Simulation summary

r2SCAN run on Zn-Zr co-doped wurtzite AlN with 16.7% Zn and 16.7% Zr on the cation sites, film orientation (0001), -2% biaxial strain, Al32Zn8Zr8N48 simulation cell, one quasi-random structure (remark: not checked against measurements) finished: piezoelectrically stiffened longitudinal sound velocity along the c axis = 8.78 km s⁻¹
LDA run on wurtzite Al0.67Sc0.33N alloyed with In at 8.33% of the cation sites, fully relaxed, single Al28Sc16In4N48 SQS finished: piezoelectrically stiffened longitudinal sound velocity along the c axis = 8.04 km s⁻¹
HSE06 run on wurtzite AlN alloyed with In at 50% of the cation sites, fully relaxed, single Al24In24N48 SQS finished: piezoelectrically stiffened longitudinal sound velocity along the c axis = 7.61 km s⁻¹
r2SCAN+rVV10 run on Mg-Zr co-doped wurtzite GaN with 8.33% Mg and 8.33% Zr on the cation sites, fully relaxed, single Ga40Mg4Zr4N48 SQS (remark: not checked against measurements) finished: piezoelectrically stiffened longitudinal sound velocity along the c axis = 7.63 km s⁻¹
r2SCAN run on Zn-Si co-doped wurtzite GaN with 12.5% Zn and 12.5% Si on the cation sites, fully relaxed, single Ga36Zn6Si6N48 SQS (remark: not checked against measurements) finished: piezoelectrically stiffened longitudinal sound velocity along the c axis = 8.22 km s⁻¹
PBEsol run on wurtzite AlN with Ca on 4.17% of the cation sites and Hf on 4.17% of the cation sites, stress-free, one quasi-random Al44Ca2Hf2N48 cell finished: piezoelectrically stiffened longitudinal sound velocity along the c axis = 9.56 km s⁻¹
LDA run on wurtzite Zn0.67Mg0.33O alloyed with Sr at 4.17% of the cation sites, fully relaxed, single Zn30Mg16Sr2O48 SQS (remark: not checked against measurements) finished: piezoelectrically stiffened longitudinal sound velocity along the c axis = 6.66 km s⁻¹
r2SCAN run on Li-Sc co-doped wurtzite ZnO with 16.7% Li and 16.7% Sc on the cation sites, fully relaxed, single Zn32Li8Sc8O48 SQS (remark: not checked against measurements) finished: piezoelectrically stiffened longitudinal sound velocity along the c axis = 5.87 km s⁻¹